We ran r²SCAN on an added fluorine atom in amorphous W36Si14N50 (averaged over amorphous models, bottleneck saddle of the minimum-barrier percolation path) (remark: a learned potential made the glass) and found that its distance from F to the nearest host atom is 1.93 Å and its coordination number of F is 3.7.